Formula  Space group  System  Method  Remark  Result
SiSn  P6_3mc  (0001)-plane biaxial strain: +2%  r2SCAN  without LO-TO splitting  highest zone-center phonon 341 cm-1
Ca2Al2Te5  P-3m1  (0001)-plane biaxial strain: +1.6%  PBEsol+D3(BJ)  -  volume 31.1 Å³/atom
Rb2AsGeH  P2_1/m  -  r2SCAN+rVV10  -  calculated smallest direct gap 0.563 eV
HfTaTi2O8  C2/m  -  PBEsol+DMFT  -  largest lasting moment of a d shell in the paramagnet 0.387 μB; largest instantaneous moment of a d shell 1.223 μB; mass enhancement of the quasiparticles 1.558